Calculated properties

The (11-20) surface of CsCdTlCl6 in P312 (13.6 Å film) was studied in SCAN+rVV10, where its electron affinity equals 5.12 eV.
a SrCaSn(110) slab in F-43m (13.6 Å thin film) was studied in HSE06 hybrid DFT, where its electron affinity equals 2.74 eV.
Within HSEsol, an ordered AlAs0.6Sb0.4(010) slab in Cm (8.3 Å thin film) is found to have an electron affinity of 4.06 eV.
an Ag2SnS2Se(100) slab in Cmc2_1 (18.3 Å thin film) was studied in r2SCAN+D3(BJ), where its electron affinity equals 4.58 eV.
a CoTeO3(001) slab in Pnma (10.5 Å thin film) was studied in r2SCAN+rVV10 (remark: not the ground state), where its electron affinity equals 3.74 eV.
An isolated sheet of AgPbI3 in Cmc2_1 (2 monolayers) was studied in HSE12s, where its electron affinity equals 3.70 eV.
a ZnVO3(010) slab in Cmcm (20.3 Å thin film) was studied in r2SCAN meta-GGA, where its electron affinity equals 4.46 eV.
Within HSEsol, an AcZnAsO(100) slab in P4/nmm (8.3 Å thin film) is found to have an electron affinity of 2.29 eV.
The (110) surface of MnN in I4/m (15.8 Å film) was studied in HSE12 (remark: doubtful), where its electron affinity equals 5.65 eV.
an orthorhombic inverse perovskite Sr3SiO(100) slab (14.1 Å thin film) was studied in r2SCAN+rVV10, where its electron affinity equals 1.72 eV.
an ordered CsYS1.5Te0.5(11-20) slab in P3m1 (8.3 Å thin film) was studied in HISS+SOC, where its electron affinity equals 1.37 eV.
Within WC, the (110) surface of ScNbO4 in C2/m (7.4 Å film) is found to have an electron affinity of 3.56 eV.
an AgZnPO4(100) slab in I-4 (5.1 Å thin film) was studied in r2SCAN meta-GGA, where its electron affinity equals 4.33 eV.
Within HSE06 hybrid DFT, a Cs3AgF4(100) slab in Immm (10.1 Å thin film) is found to have an electron affinity of 1.21 eV.
Within N12, an Al2VO5(001) slab in Cmcm (9.6 Å thin film) is found to have an electron affinity of 4.58 eV.
an ordered K1.5Na1.5Bi(11-20) slab in P3m1 (11.3 Å thin film) was studied in HSE06 hybrid DFT, where its electron affinity equals 2.64 eV.
a BaLaNO(11-20) slab in R3m (7.5 Å thin film) was studied in PBEsol+D3, where its electron affinity equals 1.21 eV.
a Cs2RbScF6(110) slab in Fm-3m (9.9 Å thin film) was studied in DFT-LDA, where its electron affinity equals 1.53 eV.
Within BEEF-vdW, a Ba2HfS2Se2(100) slab in I4/mmm (12.3 Å thin film) is found to have an electron affinity of 3.81 eV.
The (110) surface of CsVCl6 in F-43m (14.2 Å film) was studied in HISS, where its electron affinity equals 6.02 eV.
Within HSE06 hybrid DFT, the (001) surface of K2MgH4 in I4/mmm (20.1 Å film) is found to have an electron affinity of 0.61 eV.
F substituting for O (next to 2 Mn and 1 Pd) in a sheet of MnPdO4 (1 in 24) was studied in HSEsol (remark: not the ground state), where its electron affinity equals 6.21 eV.
An isolated sheet of MnS2O6F2 in P-3 (1L) was studied in HSE06+D3(BJ), where its electron affinity equals 1.60 eV.
Within rVV10, an isolated sheet of ordered W0.5Mo0.5S2 in Cmm2 (3 monolayers) is found to have an electron affinity of 4.40 eV.
The (100) surface of NaLi2AgI4 in I-42m (13.2 Å film) was studied in HSE06 hybrid DFT, where its electron affinity equals 3.12 eV.
Within DFT-LDA, a Cs2MgCl4(100) slab in I4/mmm (10.1 Å thin film) is found to have an electron affinity of 1.16 eV.
a LaZnPO(100) slab in P4/nmm (12.0 Å thin film) was studied in r2SCAN+rVV10, where its electron affinity equals 2.62 eV.
a SrMg2As2(11-20) slab in P-3m1 (17.6 Å thin film) was studied in vdW-DF-cx, where its electron affinity equals 2.64 eV.
an AgNiO2(001) slab in C2/c (7.4 Å thin film) was studied in r2SCAN meta-GGA, where its electron affinity equals 5.12 eV.
Within DFT-LDA, a KHgSe(001) slab in C2/m (21.7 Å thin film) is found to have an electron affinity of 2.83 eV.
an ordered Hg0.2Zn0.8Se0.2Te0.8(010) slab in Cm (6.4 Å thin film) was studied in r2SCAN meta-GGA, where its electron affinity equals 3.55 eV.
an ordered Ga0.4Al0.6As0.6Sb0.4(010) slab in Imm2 (8.3 Å thin film) was studied in HSE06 hybrid DFT, where its electron affinity equals 3.90 eV.